Simulation summary

With DFT (LDA), we obtain for NbW3SSe7 (P3m1) (remark: doubtful: it includes the strain energy of another functional's geometry) an E_form of -0.72 eV atom⁻¹.